| compound | symmetry | system | method | remark | result |
|---|---|---|---|---|---|
| PtZrSSe₃ | - | Sn-for-Zr substitution in a sheet, 1 out of 6 | r2SCAN meta-GGA | doubtful | IP 5.83 eV |
| wolframite-type MgWO4 | P2/c | S substituting for O (next to 1 W), 1 in 16 | HSE06 hybrid DFT | - | cell length a 4.878 Å; b 6.068 Å; c 4.895 Å; average distance from the impurity site to its closest neighbour 2.164 Å; volume change per atom 9.792 % |